Ge(100)-(2×1), with one H on each dimer atom, etch step Br(g) → Br (on its neighbour Ge), with none of the surface's bonds parted (the first reaction of Br• near the Ge-Ge back bond of (*Ge)GeBr3; once the site has reacted with 2 HBr), 1.28 nm² cell by r2SCAN+rVV10 (remark: its electronic state is in doubt) → d(Ge–Br) of the new bond in the product 2.73 Å